LAK ΔSCF on r²SCAN geometries run on amorphous Al2O3 between TaN(001) electrodes with 4.8 more O per nm², Ta atom (bonded to 5 N at 2.06 to 2.32 Å and 1 F at 2.21 Å; bonded to the added F; in the electrode's outer plane) at F on O's site (2.1 Å into the amorphous Al2O3 from the electrode's outer plane) in a stack (remark: atoms' shifts narrowly missed their lab check; one small model of the interface; the stack has a lower, rebuilt form) finished: Fermi-referenced Ta 4f binding energy of the solid minus the vacuum-referenced value for TaF5 gas = -11.19 eV, Ta 4f XPS chemical shift from the mean line of the electrode interior in the defect-free stack = 0.45 eV
LAK ΔSCF on r²SCAN geometries run on a-Ta2O5 between two TiN(001) contacts, Ta atom (bonded to 4 O at 1.88 to 2.01 Å and 1 N at 2.15 Å; 2.3 Å into the amorphous Ta2O5 from the electrode's outer plane) in a stack (remark: atoms' shifts narrowly missed their lab check; one small model of the interface; a final state screened by an electron from the metal, up to 1 eV under the poorly screened one; the oxide's binding energies are probably too high) finished: Fermi-referenced Ta 4f binding energy of the solid minus the vacuum-referenced value for TaF5 gas = -10.45 eV